Simulation summary

formula & symmetry & method & remark & energy of formation [eV/atom] \\
\hline
V3WAl2C2 & P3m1 & DFT-r2SCAN & - & -0.49 \\
ordered Ga$_{0.75}$Al$_{0.25}$As$_{0.25}$Sb$_{0.75}$ & Pmm2 & TPSS & - & -0.18 \\
V2WMo & Fm-3m & DFT-HSE06 & - & -0.11 \\
Ni6SnSb & P-6m2 & r2SCAN+rVV10 & doubtful: it includes the strain energy of another functional's geometry & -0.15 \\